formula & case & method & remark & result \\
\hline
HfO2 (polar orthorhombic, No. 29) doped with Ba and Nb on 3.12% and 6.25% of the cation sites respectively & stress-free, one Hf29Nb2BaO64 SQS, most favourable unconstrained ferroelectric reversal path identified in a cell of 32 f.u. & r2SCAN+rVV10 & not checked against measurements; the saddle is unconfirmed & energy barrier for polarization reversal 55.3 meV per formula unit \\
Ca-Ti co-doped wurtzite AlN with 8.33% Ca and 8.33% Ti on the cation sites & (0001) film under +3% biaxial strain, one quasirandom Al40Ca4Ti4N48 supercell, lowest of the unconstrained polarization-reversal paths found, 48 f.u. reversed & r2SCAN+rVV10 & not checked against measurements & energy barrier for polarization reversal 60.8 meV per formula unit \\
polar orthorhombic (Pca21) HfO2 with Sc on 12.5% of the cation sites and compensating vacancies on 3.12% of the O sites & (001)-oriented film at -2% epitaxial strain, biaxial, one Hf28Sc4O62 special quasirandom structure, uniform switching in which polar layers become spacers and vice versa & DFT (r2SCAN) & not checked against measurements & energy barrier for polarization reversal 67.3 meV per formula unit; energy difference between the reversed and initial states at fixed dopant positions 36.3 meV per formula unit; Ps along c (ΔP/2) 48.0 μC cm⁻² \\
polar orthorhombic (Pca21) Hf0.25Zr0.75O2 with Y on 12.5% of the cation sites and compensating vacancies on 3.12% of the O sites & stress-free, one Zr21Hf7Y4O62 SQS, homogeneous ferroelectric reversal along the tetragonal-mediated path & HSE06 on r2SCAN+rVV10 geometries & not checked against measurements; a more distorted form of the stress-free polar phase is lower & energy barrier for polarization reversal 21.9 meV per formula unit \\
HfO2 (polar orthorhombic, No. 29) doped with Y and Mo on 12.5% and 6.25% of the cation sites respectively & no applied stress, one quasirandom Hf26Y4Mo2O64 supercell, single-domain homogeneous reversal, Pbcm-mediated, O crossing from one side of the cation planes to the other & r2SCAN+rVV10 & not checked against measurements & energy barrier for polarization reversal 179.9 meV per formula unit; energy difference between the reversed and initial states at fixed dopant positions 2.9 meV per formula unit; Ps along c (ΔP/2) 71.4 μC cm⁻² \\
polar orthorhombic (Pca21) Hf0.5Zr0.5O2 with Be on 3.12% of the cation sites and compensating vacancies on 1.56% of the O sites & (111) film, 0% biaxial strain, Zr16Hf15BeO63 SQS cell, homogeneous polarization switching via Pbcm with O crossing the cation planes & r2SCAN+rVV10 & not checked against measurements & energy barrier for polarization reversal 146.0 meV per formula unit; energy difference between the reversed and initial states at fixed dopant positions 0.9 meV per formula unit; Ps along c (ΔP/2) 71.3 μC cm⁻²; spontaneous polarization in the film thickness direction 41.5 μC cm⁻² \\
polar orthorhombic (Pca21) HfO2 with N on 1.56% of the anion sites and F on 1.56% of the anion sites & stress-free, Hf32O62NF cell, uniform polarization reversal through the tetragonal structure & DFT (LDA) & not checked against measurements & energy barrier for polarization reversal 78.2 meV per formula unit; energy difference between the reversed and initial states at fixed dopant positions 2.3 meV per formula unit; Ps along c (ΔP/2) 55.1 μC cm⁻² \\
Ca-Sn co-doped wurtzite AlN with 25% Ca and 25% Sn on the cation sites & stress-free, one Al24Ca12Sn12N48 SQS, most favourable unconstrained ferroelectric reversal path identified in a cell of 48 f.u. & DFT (PBEsol) & not checked against measurements & energy barrier for polarization reversal 59.6 meV per formula unit \\
polar orthorhombic (Pca21) ZrO2 with Sc on 12.5% of the cation sites and compensating vacancies on 3.12% of the O sites & (001) film, +2% biaxial strain, Zr28Sc4O62 SQS cell, homogeneous polarization switching via Pbcm with O crossing the cation planes & DFT (PBEsol) & not checked against measurements; the polar phase is strongly distorted & energy barrier for polarization reversal 167.2 meV per formula unit; energy difference between the reversed and initial states at fixed dopant positions 10.7 meV per formula unit; Ps along c (ΔP/2) 79.1 μC cm⁻² \\
Ca-Zr co-doped wurtzite AlN with 8.33% Ca and 8.33% Zr on the cation sites & (0001) film under -2% biaxial strain, one quasirandom Al40Ca4Zr4N48 supercell, lowest of the unconstrained polarization-reversal paths found, 48 f.u. reversed & DFT (PBEsol) & not checked against measurements & energy barrier for polarization reversal 76.3 meV per formula unit \\
polar orthorhombic (Pca21) ZrO2 & (101) film, -1% biaxial strain, homogeneous switching with exchange of the polar and spacer layers & r2SCAN+rVV10 & not checked against measurements; another path to the same state is lower & energy barrier for polarization reversal 60.0 meV per formula unit \\
polar orthorhombic ZrO2 with Ce substituting for 12.5% of the cations & (111) epitaxial film, biaxial strain of -2%, alloy modelled by one Zr28Ce4O64 SQS, spatially uniform switching via a tetragonal structure & DFT (PBEsol) & not checked against measurements & energy barrier for polarization reversal 21.1 meV per formula unit; energy difference between the reversed and initial states at fixed dopant positions 9.9 meV per formula unit; Ps along c (ΔP/2) 50.6 μC cm⁻² \\
ZrO2 (polar orthorhombic, No. 29) doped with Ca and W on 6.25% and 6.25% of the cation sites respectively & unstressed, a single quasi-random Zr28Ca2W2O64 supercell, uniform P reversal in which polar and spacer layers trade places & DFT (PBEsol) & not checked against measurements & energy barrier for polarization reversal 28.8 meV per formula unit; energy difference between the reversed and initial states at fixed dopant positions -3.3 meV per formula unit; Ps along c (ΔP/2) 53.7 μC cm⁻² \\
ZrO2 (polar orthorhombic, No. 29) doped with Ca and Ta on 6.25% and 12.5% of the cation sites respectively & no applied stress, one quasirandom Zr26Ta4Ca2O64 supercell, single-domain homogeneous reversal, Pbcm-mediated, O crossing from one side of the cation planes to the other & DFT (PBEsol) & not checked against measurements & energy barrier for polarization reversal 130.8 meV per formula unit; energy difference between the reversed and initial states at fixed dopant positions 3.1 meV per formula unit; Ps along c (ΔP/2) 68.7 μC cm⁻² \\
HfO2 (polar orthorhombic, No. 29) doped with Y and Ta on 6.25% and 6.25% of the cation sites respectively & (001) epitaxial film, biaxial strain of 0%, alloy modelled by one Hf28Y2Ta2O64 SQS, spatially uniform switching via a tetragonal structure & HSE06 on r2SCAN+rVV10 geometries & not checked against measurements & energy barrier for polarization reversal 67.8 meV per formula unit \\
polar orthorhombic (Pca21) Hf0.5Zr0.5O2 with Mg on 3.12% of the cation sites and compensating vacancies on 1.56% of the O sites & (001)-oriented film at +3% epitaxial strain, biaxial, one Zr16Hf15MgO63 special quasirandom structure, uniform switching in which polar layers become spacers and vice versa & HSE06 on r2SCAN+rVV10 geometries & not checked against measurements; the path passes a structure below both polar states; may be too low, as this method's own top may lie elsewhere & energy barrier for polarization reversal 3.4 meV per formula unit \\